Computed values

[RPBE on rescaled PBEsol geometries] cobalt (P6₃/mmc, #194), free-standing 0.79 nm thick (0001) film, slab of 4 atomic layers, ordered Cl adlayer (9.6 atoms/nm²) on the top surface (remark: not checked against measurements; the adsorbed atoms are so close that they probably repel and overlap): E_ads per Cl atom (vs. ½ Cl₂, negative = exothermic, ZPE excluded) = -0.66 eV
[RPBE on rescaled r2SCAN geometries] gold (Fm-3m, #225), free-standing 0.71 nm thick (111) film, slab of 3 atomic layers, ordered Cl adlayer (6.8 atoms/nm²) on the top surface (remark: not checked against measurements; the adsorbed atoms are so close that they probably repel and overlap): E_ads per Cl atom (vs. ½ Cl₂, negative = exothermic, ZPE excluded) = -0.26 eV
[PBEsol on rescaled r2SCAN geometries] copper dialuminide (I4/mcm, #140), free-standing 1.1 nm thick (100) film, 11 atomic layers, Al termination on both faces, as-cut d12 = 1.09 Å to the subsurface Al layer, ordered Cl overlayer on the top face, coverage 3.5 atoms nm⁻² (remark: not checked against measurements; partly reconstructed from the ideal cut): E_ads per Cl atom (vs. ½ Cl₂, negative = exothermic, ZPE excluded) = -2.39 eV